Simulation summary

crystal	case	functional	WBI of the Si–P bond to the leaving group	IAO partial charge of the central Si [e]	IAO partial charge of the leaving phosphorus atom [e]
third transition state in the aqueous oxidation of the Si-P bond of Si(OH)3-PH2 (a cluster model of phosphorus-doped silicon) by peracetic acid	3 further explicit waters, etchant at 1 mol/L, multistep oxidation; at this point: Si-P breaks and 4 H transfers	ωB97M-V/SMD//B3LYP-D4	0.56	1.72	0.81